Formula & Case & Theory & Remark & Shortest Ge-O distance [Å] & Shortest Ge-N distance [Å] \\
\hline
gaseous Ge(dmae)2⁻ & doublet, rearranged, anion of: bis(2-dimethylaminoethoxo)germanium & ωB97X-D3(BJ) & the ion is at best metastable & 1.894 & 3.725 \\